DFT results

1. GaAlPSb (space group R3m): HSE06 calculated min. direct gap 1.063 eV, hole conductivity effective mass (directional harmonic mean) 0.173 mₑ
2. orthorhombic Sr2OI2 (space group Ibam): SevenNet-l3i5+D3(BJ) (machine-learned potential) formation energy -2.41 eV per atom
3. triclinic Sc4GaB3O12 (space group P-1): TM calculated bandgap energy 3.38 eV
4. orthorhombic Zn2PtO4 (space group Cmmm): r2SCAN mean atomic volume 11.4 Å3/atom
5. tetragonal Zn2STe (space group I-42d): PBEsol calculated bandgap energy 1.45 eV; vs expt.: ZnS0.5Te0.5 (alloy): band gap = 2.36 eV
6. orthorhombic Hf2TaAlC4 (space group Pmmm): HSE06 DOS within ~0.2 eV of EF 0.086 states/eV per atom
7. MgVO3 (space group Cmcm): PBEsol+SOC net magnetization 0.20 μ_B/atom
8. cubic BaSrMgMoO6 (space group F-43m), pressurized to 10 GPa: r2SCAN+SOC mean atomic volume 12.0 Å3/atom